DFT results

When a two-dimensional (2D) nanosheet of PtS<sub>2</sub> (fixed PtSe<sub>2</sub> cell) is calculated with DFT (PBE) (remark: without LO-TO splitting), the maximum zone-center phonon frequency (no LO-TO splitting) is 309 1/cm.
When rhombohedral CdPTe<sub>3</sub> (space group R-3) is calculated with rev-vdW-DF2, the atomic volume is 30 Å³/atom.